A Rh_i center in alpha-gallium nitride (charge +2, spin 1/2, about Cs symmetry, nucleus: N with 4 Ga at 1.95 to 2.02 Å and 1 Rh at 2.41 Å, 2.41 Å from the atom with the most spin) was studied in PBEsol on HSE06 geometries, where its ¹⁴N Fermi contact hyperfine constant equals 46.8 MHz, its nitrogen-14 anisotropic hyperfine parameter (A∥ − a)/2 equals 6.76 MHz, its ¹⁴N quadrupole coupling constant e²qQ/h equals -0.69 MHz and its net spin within the atom's Voronoi cell equals 0.144 electrons.
Within DD-PBE0 on HSE06 geometries, Pd on Al's site in wurtzite AlN (P63mc) (charge 0, spin 3/2, about C3v symmetry, nucleus: N with 3 Al at 1.86 to 1.88 Å and 1 Pd at 2.08 Å, 2.08 Å from the atom with the most spin, mean of 4 alike) is found to have a ¹⁴N Fermi contact hyperfine constant of 8.12 MHz, a nitrogen-14 anisotropic hyperfine parameter (A∥ − a)/2 of 4.07 MHz, a ¹⁴N quadrupole coupling constant e²qQ/h of 2.31 MHz and a net spin within the atom's Voronoi cell of 0.321 electrons.
Within DD-PBE0 on HSE06 geometries, C on N's site next to Si on B's site in BN (F-43m) (charge +1, spin 1/2, about C3v symmetry, nucleus: N with 4 B at 1.56 Å, 4.95 Å from the atom with the most spin, mean of 3 alike) (remark: probably depends on the cell's size) is found to have a ¹⁴N Fermi contact hyperfine constant of 0.93 MHz, a nitrogen-14 anisotropic hyperfine parameter (A∥ − a)/2 of 0.96 MHz, a ¹⁴N quadrupole coupling constant e²qQ/h of 0.10 MHz and a net spin within the atom's Voronoi cell of 0.014 electrons.
Within r²SCAN on HSE06 geometries, an Os_Si center in beta-silicon nitride (charge +2, spin 1, about Cs symmetry, nucleus: N with 2 Si at 1.76 to 1.79 Å and 1 Os at 1.86 Å, 1.86 Å from the atom with the most spin, mean of 2 alike) (remark: the ground state is unsure; in a test radical the isotropic part was over 25% off the all-electron value) is found to have a ¹⁴N Fermi contact hyperfine constant of 5.25 MHz and a nitrogen-14 anisotropic hyperfine parameter (A∥ − a)/2 of 4.61 MHz.
The N_O–Ag_Zn center in zincite (zinc oxide) (charge -1, spin 1/2, about C3v symmetry, nucleus: N with 3 Zn at 1.92 Å and 1 Ag at 2.14 Å, part of the defect and with the most spin) was studied in PBEsol on HSE06 geometries, where its ¹⁴N Fermi contact hyperfine constant equals 15.8 MHz, its nitrogen-14 anisotropic hyperfine parameter (A∥ − a)/2 equals 21.0 MHz, its ¹⁴N quadrupole coupling constant e²qQ/h equals 3.52 MHz and its net spin within the atom's Voronoi cell equals 0.456 electrons.
The O_N–N_O center in disilicon dinitride oxide (#36) (charge +1, spin 1/2, about C1 symmetry, nucleus: N with 3 Si at 1.72 Å, 2.68 Å from the atom with the most spin) was studied in PBEsol on HSE06 geometries, where its ¹⁴N Fermi contact hyperfine constant equals 7.19 MHz, its nitrogen-14 anisotropic hyperfine parameter (A∥ − a)/2 equals 4.64 MHz, its ¹⁴N quadrupole coupling constant e²qQ/h equals -1.48 MHz and its net spin within the atom's Voronoi cell equals 0.089 electrons.